Computed values

crystal & symmetry & case & theory & remark & result \\
\hline
Mo$_{2}$CoP & Amm2, #38 & constrained to the Ta$_{2}$CoP lattice & DFT-HSE06 & - & density of states within about 0.2 eV of the Fermi level 0.235 states/eV per atom; mean Fermi velocity 2.993 10⁵ m/s \\
B27 TiSi & - & (001) in-plane biaxial strain of -0.5% & LAK & - & density of states within about 0.2 eV of the Fermi level 0.269 states/eV per atom \\
Fe$_{5}$Ga & Cmmm, #65 & (001) in-plane biaxial strain of +1.6% & DFT-r2SCAN & - & density of states within about 0.2 eV of the Fermi level 0.558 states/eV per atom; spin polarisation near the Fermi level -36.45 %; largest spin moment on one atom 2.823 μB; energy relative to the unstrained cell 2.580 meV/atom; mean in-plane stress, positive in tension 1.950 GPa \\
KAg$_{2}$CuO$_{2}$ & I4/mmm, #139 & - & WC & - & density of states within about 0.2 eV of the Fermi level 0.135 states/eV per atom \\
Fe$_{2}$CoPtNi$_{2}$ & P4mm, #99 & (110) in-plane biaxial strain of -2.4% & r²SCAN+rVV10 & - & density of states within about 0.2 eV of the Fermi level 0.819 states/eV per atom; spin polarisation near the Fermi level -64.95 %; largest spin moment on one atom 3.053 μB; energy relative to the unstrained cell 7.600 meV/atom; mean in-plane stress, positive in tension -4.439 GPa \\
V$_{3}$Te$_{2}$ & I4/mmm, #139 & - & DFT (LDA) & - & density of states within about 0.2 eV of the Fermi level 0.789 states/eV per atom; shear modulus (Hill average) 28.65 GPa; Young's modulus (Hill average) 74.65 GPa; elastic constant C11 181.4 GPa; elastic constant C12 72.93 GPa; elastic constant C13 19.16 GPa \\
RhNaF6 & R-3 & - & r²SCAN+D3(BJ) & - & density of states within about 0.2 eV of the Fermi level 0.683 states/eV per atom; spin polarisation near the Fermi level -100 %; largest spin moment on one atom 1.097 μB \\
Zr$_{4}$GeSi & I422, #97 & (100) in-plane biaxial strain of -4.5% & LDA (VWN) & - & density of states within about 0.2 eV of the Fermi level 0.474 states/eV per atom \\
NiAl$_{4}$ & R$\bar{3}$m, #166 & - & WC & - & density of states within about 0.2 eV of the Fermi level 0.373 states/eV per atom \\
SrMoF6 & R-3 & - & DFT-r2SCAN & doubtful: the run may have ended in a false, metastable or unconverged electronic or spin state & density of states within about 0.2 eV of the Fermi level 0.738 states/eV per atom \\
Ni3AuSn2 & P6/mmm & - & DFT-r2SCAN & - & density of states within about 0.2 eV of the Fermi level 0.558 states/eV per atom; Drude plasma energy (mean over directions) 4.666 eV; Drude plasma energy (in the basal plane) 3.585 eV; Drude plasma energy (along c) 6.294 eV; resistivity times mean free path, ρλ (mean over directions) 15.05 10⁻¹⁶ Ω m²; resistivity times mean free path, ρλ (in the basal plane) 21.35 10⁻¹⁶ Ω m² \\
SrZn$_{3}$O$_{4}$ & Pm$\bar{3}$m, #221 & - & OFR2 & - & density of states within about 0.2 eV of the Fermi level 0.167 states/eV per atom \\
KNi$_{2}$Se$_{2}$ & I4/mmm, #139 & 8 GPa & DFT-PBEsol & - & density of states within about 0.2 eV of the Fermi level 0.945 states/eV per atom; Drude plasma energy (mean over directions) 3.583 eV; Drude plasma energy (in the basal plane) 3.915 eV; Drude plasma energy (along c) 2.804 eV; resistivity times mean free path, ρλ (mean over directions) 12.35 10⁻¹⁶ Ω m²; resistivity times mean free path, ρλ (in the basal plane) 9.842 10⁻¹⁶ Ω m² \\
Ti$_{3}$Si & Pmmn, #59 & - & DFT-r2SCAN & - & density of states within about 0.2 eV of the Fermi level 0.682 states/eV per atom \\
CaZnPtGe$_{2}$ & I$\bar{4}$m2, #119 & - & optB86b-vdW & - & density of states within about 0.2 eV of the Fermi level 0.339 states/eV per atom \\
TaAl$_{2}$ & Cmmm, #65 & - & DFT-HSE06 & - & density of states within about 0.2 eV of the Fermi level 0.340 states/eV per atom \\
VNi & P21/m & -0.8% uniaxial strain along [010] & DFT-r2SCAN & - & density of states within about 0.2 eV of the Fermi level 1.167 states/eV per atom; mean Fermi velocity 2.583 10⁵ m/s; energy relative to the unstrained cell 0.736 meV/atom; uniaxial stress, positive in tension -2.543 GPa \\
TiPdIn & Cmcm, #63 & constrained to the HfPdIn lattice & DFT-r2SCAN & - & density of states within about 0.2 eV of the Fermi level 0.558 states/eV per atom; spin polarisation near the Fermi level -11.67 %; largest spin moment on one atom 0.671 μB; Drude plasma energy (mean over directions) 3.490 eV; resistivity times mean free path, ρλ (mean over directions) 17.11 10⁻¹⁶ Ω m² \\
Mg$_{2}$YPd$_{2}$ & I4/mmm, #139 & constrained to the Mg$_{2}$YNi$_{2}$ lattice & DFT-PBEsol & - & density of states within about 0.2 eV of the Fermi level 0.472 states/eV per atom \\
HfTe & P$\bar{6}$m2, #187 & 4 GPa & DFT-PBEsol & - & density of states within about 0.2 eV of the Fermi level 0.115 states/eV per atom \\
Y$_{2}$HfInN & P4/mmm, #123 & - & DFT-HSE06 & - & density of states within about 0.2 eV of the Fermi level 0.597 states/eV per atom \\
Co$_{3}$Si & P6$_{3}$/mmc, #194 & (10$\bar{1}$0) in-plane biaxial strain of +1% & TM & - & density of states within about 0.2 eV of the Fermi level 0.981 states/eV per atom; energy relative to the unstrained cell 3.412 meV/atom; mean in-plane stress, positive in tension 5.299 GPa \\
trigonal BaSi2 & P-3m1 & +2.4% uniaxial strain along [0001], other dimensions held & DFT-PBEsol & - & density of states within about 0.2 eV of the Fermi level 0.357 states/eV per atom; mean Fermi velocity 5.954 10⁵ m/s; uniaxial stress, positive in tension 1.620 GPa \\
Ba$_{2}$AuSi & R3m, #160 & - & DFT-r2SCAN & - & density of states within about 0.2 eV of the Fermi level 0.646 states/eV per atom; mean Fermi velocity 3.324 10⁵ m/s; Drude plasma energy (mean over directions) 2.424 eV; Drude plasma energy (in the basal plane) 2.822 eV; Drude plasma energy (along c) 1.305 eV; resistivity times mean free path, ρλ (along c) 95.40 10⁻¹⁶ Ω m² \\